- P-4m2 phase of Si3Ge with boron substituted for 0.521% of its silicon atoms (1.9×10²⁰ dopants per cm³), ordered alloy, neutral-dopant supercell, site adjacent to 4 Si atoms, cell held at the pristine r2SCAN lattice, -42m point symmetry at the site, spin-orbit coupling omitted: LAK on r2SCAN geometries (remark: not checked against measurements; another form is close in energy, and other methods may prefer it) energy of the conduction valley at 0.33 of the way from Γ to Z relative to the band edge in the undoped host 0.156 eV, change on doping in the energy of the conduction valley at 0.33 of the way from Γ to Z relative to the band edge 0.008 eV